{"formula": "SrPtGe2", "sg": "R-3m", "xc": "MACE-MPA-0 (machine-learned potential)", "bulk modulus [GPa]": 68}